Computed values

According to optPBE-vdW, Ni₇Al₃ [C2/m] has a density of states within about 0.2 eV of the Fermi level of 0.682 states/eV per atom.